DFT results

| crystal | symmetry | system | theory | remark | result |
|---|---|---|---|---|---|
| bare RuAl (110) substrate | - | surface Ru atom (bonded to 6 Al and 4 Ru, and to Ga of the adsorbate; level with the adsorbate-free surface's top heavy atom; one of 2 alike) beside reacted GaEt3 (split into C2H5Ga (on Al and Ru) and 2 × C2H5 (on Ru)), coverage 1.00 × 10¹⁴ cm⁻² | RPBE ΔSCF on r2SCAN+rVV10 geometries | its lab check passed, but had no case like this; its calibration, in a metal, may not carry over; other products may be lower | Ru 3d5/2 binding energy (referenced to the Fermi level, calibrated to one measured line) 278.71 eV |
| aqueous cleavage of the Si-O bond of Si(OH)2-O in the ring Si(OH)2O(SiH2O) (a cluster model of strained SiO2) by acid hydrolysis with H3O⁺ | - | 3 extra explicit H2O, [etchant] = 1 M, associative pathway | ωB97M-V/SMD//B3LYP-D4 | this method missed its lab check; probably too high, as the hydronium must stay beside the bond | electronic energy ΔE of the product complex referenced to the free reactants -126.8 kJ mol⁻¹ |
| ZnGaInO4 | P2/m | vacancy–Li defect pair (V_O–Li_Zn), with an ordered cation distribution, O site with local environment 3 In + 1 Zn, mean neighbour distance 2.12 Å, net spin moment 0 μB when the charge is +1 and 1 μB when it is 0, in a metastable geometry when it is +1 | HISS | one charge is never the lowest (negative U) | mass-weighted structural difference ΔQ = (Σ mi ΔR_i²)^½ between charge states +1 and 0 4.42 amu^½ Å; largest single-atom relaxation between charge states +1 and 0 0.21 Å |
| non-crystalline HfO2 layer over a non-crystalline Al2O3 underlayer | - | O atom (bonded to 1 Al at 1.78 Å and 3 Hf at 2.02 to 2.76 Å; 2.2 Å from the defect's centre; 0.5 Å into the amorphous HfO2 from the interface) at an O vacancy (charge 0; 1.7 Å into the amorphous HfO2 from the interface) in a stack | r2SCAN ΔSCF on HSE06 geometries | atoms' shifts narrowly missed their lab check; one small model of the interface | ΔBE(O 1s) vs. the interior mean of defect-free amorphous HfO2 0.60 eV |